Computed values

F on O's site next to a vacancy of Si in alpha-quartz SiO2 [P3221] (charge -2, C1 symmetry) was studied in r2SCAN meta-GGA, where its bond length F-Si (at the defect) equals 1.566 Å and its net spin moment equals 1 μB. The Au_Si–F_i pair in diamond cubic Si [No. 227] (charge +2, Cs but nearly C3v symmetry) was studied in r2SCAN meta-GGA, where its bond length F-Si (at the defect, 64-site cell, one k-point) equals 1.622 Å and its net spin moment equals 0 μB.